Computed values

monoclinic hafnia [P21/c, No. 14], F-C pair (F_i–C_O); r²SCAN (remark: C_O–F_i(+1) can rearrange into a lower defect; C_O–F_i can rearrange into a lower defect); metastable transition level above valence band (+2/+1): 1.91 eV
Ga2SiS [I-42d, No. 122], interstitial Si; r²SCAN with HSE06 band edges; zero phonon line (electron capture at charge +1): 1.12 eV; relaxation energy (electron capture at charge +1): 0.13 eV; mean phonon energy (electron capture at charge +1): 26 meV; lower bound on the Huang Rhys factor (electron capture at charge +1): 5.1; classical barrier to nonradiative capture (electron capture at charge +1): 1.85 eV; emission peak if radiative (electron capture at charge +1): 0.99 eV
GeSeS [P21/c], Se vacancy; HSE06; transition level above valence band (+2/0): 0.59 eV; transition level below conduction band (+2/0): 2.02 eV; transition level above valence band (0/-1): 2.11 eV; transition level below conduction band (0/-1): 0.50 eV; transition level above valence band (-1/-2): 2.14 eV; transition level below conduction band (-1/-2): 0.48 eV
CaMoO3 [P21/c], (001) surface, ending in 2 O over Ca; r²SCAN+U; moment within spheres of topmost atoms (Mo): 0.87 μB
Sc5Sb3S [P63/mcm, No. 193], neutral missing S atom, S-rich; r²SCAN; formation energy: 3.44 eV
C4H12CaO10 [P-1, No. 2], (001) surface plane, terminated by half a plane of O, with 2 H beneath; r²SCAN+rVV10; filled surface states above valence top: 0.17 eV; tensile surface stress averaged over directions: 0.7 N/m
monoclinic Gd2MoO6, (110) surface plane, O-terminated, with O, O, Mo, 2 O, Gd and O beneath; r²SCAN; outer atoms move out from slab middle (O): -0.07 Å
Li2ZnSnSe4 [Pc], Zn on Sn's site; r²SCAN with HSE06 band edges (remark: further charges may be stable); unpaired electrons (charge +2): 0.00; unpaired electrons (charge 0): 0.00; unpaired electrons (charge -1): 1; unpaired electrons (charge -2): 0.00